Calculated properties

With HSE06 with spin–orbit coupling, we obtain for Cd4Te2SeS [I-42m] a n$_i$(600 K) of 1.3e+14 per cm³ and a n$_i$(900 K) of 1.3e+16 per cm³.
With HSE06 with spin–orbit coupling, we obtain for electron carriers in Ge$_2$Mg$_6$Si [Immm] an absolute Seebeck coefficient S(T = 300 K) at doping level N = 1e+18 cm⁻³ of -418 uV/K, an absolute Seebeck coefficient S(T = 300 K) at doping level N = 1e+19 cm⁻³ of -228 uV/K, an absolute Seebeck coefficient S(T = 300 K) at doping level N = 1e+20 cm⁻³ of -84 uV/K and an absolute Seebeck coefficient S(T = 300 K) at doping level N = 1e+21 cm⁻³ of -31 uV/K.